According to WC, a (100)-oriented surface of TiAgAl$_2$ (I-4m2, tetragonal) (slab thickness = 3.9 Å) has a N(E) within ~0.2 eV of E$_F$ of 1.409 states/eV per atom.